* Li7F (space group R-3m), wavelength: 633, thickness: 10: r2SCAN+rVV10 chroma C* 13, share of sunlight that a flat surface absorbs 8 %, transmittance of daylight through a film 10 nm thick 81 %, width of the hyperbolic range of photon energy 0.00 eV, contrast of the reflectance between polarisations at 633 nm 1 points
* RePt6Cu2 (space group P-3m1), wavelength: 633, thickness: 10: PBEsol chroma C* 2, share of sunlight that a flat surface absorbs 25 %, transmittance of daylight through a film 10 nm thick 17 %, width of the hyperbolic range of photon energy 0.00 eV, contrast of the reflectance between polarisations at 633 nm 6 points, mean absorption of a small sphere in water from 400 to 700 nm 12.1 μm² per μm³